1. bilayer of α-In2Se3 (fourfold side down) on α-In2Se3 (fourfold side up) in AcBbA AbBcA stacking, strain: +2% biaxial, stacking order: bottom → top, anions: uppercase: HSE06-D3(BJ) on r²SCAN+rVV10 geometries (remark: not checked against measurements; a layer's own planes slip at some shifts, so it may keep its form only by symmetry; sensitive to the layer spacing, which this method didn't relax) energy relative to AcBbA BcCaB stacking 157.95 meV per unit cell